CaAgAuSiTe3Se in P1 was studied in r²SCAN, where its ΔH_f equals -0.58 eV per atom. Within PBE0, C7H6N4Te in P-1, #2 is found to have a calculated band gap of 3.01 eV. IrSb in F-43m was studied in r²SCAN+SOC, where its average volume per atom equals 25.4 Å³/atom. Ni3O4Sr in Cmmm, #65 was studied in MACE-MPA-0 (machine-learned potential), where its Hill-averaged shear modulus G_H equals 36.15 GPa, its Hill-averaged Young's modulus equals 91.04 GPa, its Poisson's ratio (Voigt–Reuss–Hill average) equals 0.259, its v_L (polycrystal) equals 4.878 km/s, its polycrystalline transverse sound velocity equals 2.781 km/s and its Debye temperature derived from elastic moduli equals 376.9 K. Co2NiPt2 in Imm2, #44 ((001)-plane biaxial strain: -0.75%) was studied in CHGNet 0.3.0 (machine-learned potential), where its average volume per atom equals 12.9 Å³/atom. Ba2O9ScSrTi2 in P-3m1, #164 was studied in HSEsol, where its average volume per atom equals 12.6 Å³/atom. MoFeCoGe in F-43m was studied in r²SCAN+rVV10, where its calculated band gap equals 0.00 eV. BaCdPt in P4/nmm, #129 was studied in SOGGA, where its ΔH_f equals -0.49 eV per atom.